Nb₂NiPt₉ (space group P4/mmm) by r²SCAN -> magnitude of ms(Ni) with SOC 1.07 Bohr magnetons
HfFe₄Al (space group F-43m) by r²SCAN -> magnitude of ms(Hf) with SOC 0.52 Bohr magnetons, magnitude of ms(Fe) with SOC 2.24 Bohr magnetons, net spin magnetisation including spin-orbit coupling 7.46 μB per formula unit
RbMnSbTe₃ (space group P2₁/m) by r2SCAN+rVV10 -> magnitude of ms(Mn) with SOC 4.27 Bohr magnetons
VCoNiIr (space group Pmmm) by r²SCAN -> magnitude of ms(V) with SOC 0.84 Bohr magnetons, magnitude of ms(Co) with SOC 1.47 Bohr magnetons, magnitude of ms(Ni) with SOC 0.21 Bohr magnetons, magnitude of ms(Ir) with SOC 0.23 Bohr magnetons, net spin magnetisation including spin-orbit coupling 0.84 μB per formula unit
FrCmCl₄ (space group P-1) by r2SCAN+rVV10 -> magnitude of the Cm spin magnetic moment with spin-orbit coupling 6.51 Bohr magnetons
Ti6Sn2O (space group P-3m1) by r²SCAN -> magnitude of ms(Ti) with SOC 0.22 Bohr magnetons
ZnCoCm₂O₆ (space group R-3) by r2SCAN+U -> magnitude of ms(Co) with SOC 1.13 Bohr magnetons, magnitude of the Cm spin magnetic moment with spin-orbit coupling 6.19 Bohr magnetons
Ta₆FeIn (space group Pm-3) by r²SCAN -> magnitude of ms(Fe) with SOC 2.52 Bohr magnetons
L21 Ru₂FeSn by r²SCAN -> magnitude of ms(Ru) with SOC 0.55 Bohr magnetons, magnitude of ms(Fe) with SOC 3.35 Bohr magnetons, net spin magnetisation including spin-orbit coupling 4.34 μB per formula unit
TlBiCoF6 (space group P3) by r2SCAN+U -> magnitude of ms(Co) with SOC 2.63 Bohr magnetons, net spin magnetisation including spin-orbit coupling 3.00 μB per formula unit
MnTe₆O₁₃ (space group R-3) by r2SCAN+U -> magnitude of ms(Mn) with SOC 4.22 Bohr magnetons
Th3PuO8 (space group R-3m) by r²SCAN -> magnitude of ms(Pu) with SOC 3.50 Bohr magnetons, net spin magnetisation including spin-orbit coupling 3.85 μB per formula unit
CaEuReH₆ (space group F-43m) by r²SCAN -> magnitude of ms(Eu) with SOC 6.45 Bohr magnetons, magnitude of ms(Re) with SOC 0.21 Bohr magnetons, net spin magnetisation including spin-orbit coupling 6.02 μB per formula unit
TlCuPuSe₂S (space group P2₁/m) by r2SCAN+rVV10 -> magnitude of ms(Pu) with SOC 4.11 Bohr magnetons
EuAmZr2O7 (space group Imma) by r²SCAN -> magnitude of ms(Eu) with SOC 6.15 Bohr magnetons, magnitude of ms(Am) with SOC 5.01 Bohr magnetons, net spin magnetisation including spin-orbit coupling 11.82 μB per formula unit
Ac₃RuO₈ (space group C2/m) by r²SCAN -> magnitude of ms(Ru) with SOC 0.47 Bohr magnetons
MnSbTe (space group P3m1) by r2SCAN+rVV10 -> magnitude of ms(Mn) with SOC 3.58 Bohr magnetons, magnitude of ms(Sb) with SOC 0.21 Bohr magnetons
TlCoCrCl₆ (space group C2) by r2SCAN+U+rVV10 -> magnitude of ms(Co) with SOC 2.66 Bohr magnetons, magnitude of ms(Cr) with SOC 2.74 Bohr magnetons
CsLiSbCl₆ (space group P312) by r2SCAN+rVV10 -> magnitude of ms(Sb) with SOC 0.19 Bohr magnetons
Rb₂Cm₃O₆ (space group C2/m) by r²SCAN -> magnitude of the Cm spin magnetic moment with spin-orbit coupling 5.95 Bohr magnetons, net spin magnetisation including spin-orbit coupling 19.47 μB per formula unit
BaNiIr₂ (space group R3m) by r²SCAN -> magnitude of ms(Ni) with SOC 0.50 Bohr magnetons, magnitude of ms(Ir) with SOC 0.48 Bohr magnetons
Tl₂MgVCl₆ (space group P2₁/c) by r2SCAN+U -> magnitude of ms(V) with SOC 2.51 Bohr magnetons
CsPu₂Br₆ (space group C2/m) by r2SCAN+rVV10 -> magnitude of ms(Pu) with SOC 5.02 Bohr magnetons, net spin magnetisation including spin-orbit coupling 10.72 μB per formula unit
KCdPu₂Br₈ (space group P2/m) by r2SCAN+rVV10 -> magnitude of ms(Pu) with SOC 5.01 Bohr magnetons, net spin magnetisation including spin-orbit coupling 10.72 μB per formula unit